We ran rMS-RPBEl on InAl₄BAs₆ in Cm and found that its energy of formation is -0.3 eV/atom.

We ran DFT-LDA on Cd₂SnCuO₄ in Imm2 (remark: doubtful: it includes the strain energy of another functional's geometry) and found that its energy of formation is -1.1 eV/atom.

When Au₂SnSb in P4/mmm is calculated with RPA@r²SCAN, the energy of formation is 0.0 eV/atom.

When Al7P2As3Sb2 in R3m is calculated with PET-OMat-S (machine-learned potential), the energy of formation is -0.4 eV/atom.

When LaPt in P6₃/mmc is calculated with r2SCAN meta-GGA, the energy of formation is -1.2 eV/atom. Experimentally, LaPt (Cmcm) has a formation enthalpy of -199 kJ/mol (298 K, high temperature calorimetry).

We ran RPA@r²SCAN on Ti₇As in I4/mmm and found that its energy of formation is -0.2 eV/atom.

When Pt₆InGe in Fmmm is calculated with SevenNet-0 (machine-learned potential), the energy of formation is -0.2 eV/atom.

When Ti₂V₄MoWGe₄ in Cm is calculated with BEEF-vdW (remark: doubtful: it includes the strain energy of another functional's geometry), the energy of formation is -0.1 eV/atom.

When FeMnS₃ in P2₁/m is calculated with r2SCAN meta-GGA (remark: doubtful: it includes the strain energy of another functional's geometry), the energy of formation is -0.5 eV/atom.

When Ba₃LaZn₄ in P4/mmm is calculated with r2SCAN meta-GGA, the energy of formation is -0.2 eV/atom.

We ran PET-MAD-S 1.6 (machine-learned potential) on Sc₅PAs₄ in Immm and found that its energy of formation is -1.6 eV/atom.

We ran MACE-MPA-0 (machine-learned potential) on Ru3Co2Ni5 in R-3m and found that its energy of formation is 0.3 eV/atom.

When Cu8Al in C2/m is calculated with DFT (PBEsol), the energy of formation is -0.1 eV/atom.

We ran MACE-MPA-0 (machine-learned potential) on Ti5W in P6/mmm and found that its energy of formation is 0.1 eV/atom.

When V2PdCu in P4/mmm is calculated with DFT (PBEsol), the energy of formation is -0.1 eV/atom.

We ran DFT (PBEsol) on Sr₄CaCd in P4/mmm and found that its energy of formation is -0.1 eV/atom.

When ScSbSe₃ in Cc is calculated with r2SCAN meta-GGA (remark: doubtful: it includes the strain energy of another functional's geometry), the energy of formation is -1.0 eV/atom.

When HfNbMn₃Ge₄ in Fmm2 is calculated with BEEF-vdW (remark: doubtful: it includes the strain energy of another functional's geometry), the energy of formation is -0.2 eV/atom.

When NaLaPb2O6 in P4/mmm is calculated with SevenNet-l3i5 (machine-learned potential), the energy of formation is -1.5 eV/atom.

We ran r²SCAN+D3(BJ) on Bi₃InTe₆ in R3m and found that its energy of formation is -0.3 eV/atom.

We ran r2SCAN meta-GGA on Ba₂NiP₂ in I4/mmm and found that its energy of formation is -0.8 eV/atom.

When Ti₂CrIr₂NiIn₂ in P4̄m2 is calculated with r2SCAN meta-GGA (remark: doubtful), the energy of formation is -0.4 eV/atom.

We ran MACE-MPA-0 (machine-learned potential) on La₃SiN in Cmcm (remark: doubtful: it relaxed to a cell whose proportions differ from the given one's by over 8%) and found that its energy of formation is -0.9 eV/atom.

We ran PET-OMat-S (machine-learned potential) on FeIn₂ in Fddd (remark: not the ground state; doubtful: it relaxed to a cell whose proportions differ from the given one's by over 8%) and found that its energy of formation is 0.3 eV/atom.